Calculated properties

Task: estimate the r2SCAN meta-GGA result for SrBi2O6 in P-31m (P = 6 GPa).
Answer: calculated smallest direct gap 2.156 eV

Task: estimate the DD-PBE0 result for NaGaIn2Br6 in R-3 (on the lattice of NaGaIn2Cl6).
Answer: calculated smallest direct gap 3.352 eV

Task: estimate the HSE06 hybrid DFT result for LiTiRhGe in F-43m (with the lattice vectors of LiHfRhGe).
Answer: calculated smallest direct gap 2.168 eV

Q: What does LC-ωPBE give for LiCuAl2Se4 in I-4?
A: The calculated smallest direct gap is 7.837 eV.